DFT results

SiOCH, modeled as methylated amorphous SiO2 with 2.8 Si-CH3 and 1.4 OH per nm², butyltrihydroxysilane adsorbed, 1.45 nm² cell by r2SCAN+rVV10 (remark: not checked against measurements; one patch of a glass that a learned potential made; the slab may have a lower form) => molecular E_ads, negative for exothermic adsorption -1.12 eV